First-principles data

With r2SCAN-D4//ωB97X-D3(BJ), we obtain for the electron-induced dipolar dissociation of gaseous NbF5(NH3) into F⁻ and NbF4(NH3)⁺ (remark: not checked against measurements) a thermochemical threshold at 0 K of 9.32 eV.
Calculations on the gas-phase ion-pair formation e⁻ + RhMe2 → RhMe⁺ + CH3⁻ + e⁻ with B2GP-PLYP-D3(BJ)//ωB97X-D3(BJ) (remark: not checked against measurements; spin-contaminated) yield a thermochemical threshold at 0 K of 10.44 eV.
Calculations on O-atom loss on electron ionization of gaseous InO(OH) (products: In(OH)⁺ + O + 2 e⁻) with r2SCAN-D4//ωB97X-D3(BJ) (remark: not checked against measurements) yield a thermochemical threshold at 0 K of 11.49 eV.
With B2GP-PLYP-D3(BJ)//ωB97X-D3(BJ), we obtain for the gas-phase dissociative electron attachment e⁻ + MoMe(CO) → Mo(CO) + CH3⁻ (remark: not checked against measurements) a thermochemical threshold at 0 K of 2.70 eV.
Calculations on the electron-induced dipolar dissociation of gaseous CoOBr into Br⁻ and CoO⁺ with ωB97M-V//ωB97X-D3(BJ) (remark: not checked against measurements) yield a thermochemical threshold at 0 K of 8.77 eV.
With ωB97M-V//ωB97X-D3(BJ), we obtain for the gas-phase dissociative electron attachment e⁻ + Nb(O)Me2 → NbMe2⁻ + O (remark: not checked against measurements; a ground state's spin is unsure) a thermochemical threshold at 0 K of 7.08 eV.
Calculations on the gas-phase ion-pair formation e⁻ + ReI2 → ReI⁺ + I⁻ + e⁻ with CCSD(T)//ωB97X-D3(BJ) (remark: not checked against measurements) yield a thermochemical threshold at 0 K of 7.86 eV.
With B2GP-PLYP-D3(BJ)//ωB97X-D3(BJ), we obtain for the gas-phase ion-pair formation e⁻ + SiMe(OH)2 → SiMe(OH)⁺ + OH⁻ + e⁻ (remark: not checked against measurements) a thermochemical threshold at 0 K of 10.27 eV.
Calculations on Cl-atom loss on electron ionization of gaseous NiHCl (products: NiH⁺ + Cl + 2 e⁻) with ωB97M-V//ωB97X-D3(BJ) (remark: not checked against measurements) yield a thermochemical threshold at 0 K of 11.96 eV.
With ωB97M-V//ωB97X-D3(BJ), we obtain for the gas-phase ion-pair formation e⁻ + BMe(AsH3) → B(AsH3)⁺ + CH3⁻ + e⁻ (remark: not checked against measurements; a ground state's spin is unsure) a thermochemical threshold at 0 K of 10.46 eV.
With PBE0-D3(BJ)//ωB97X-D3(BJ), we obtain for the B(GeH3)Cl⁻ + Cl dissociation channel of electron attachment to an isolated B(GeH3)Cl2 molecule (remark: not checked against measurements; a ground state's spin is unsure) a thermochemical threshold at 0 K of 4.09 eV.
Calculations on the gas-phase DEA pathway from SbCl2(NCO) to the fragment anion NCO⁻ and its neutral counterpart SbCl2 with CCSD(T)//ωB97X-D3(BJ) (remark: not checked against measurements) yield a thermochemical threshold at 0 K of -0.17 eV.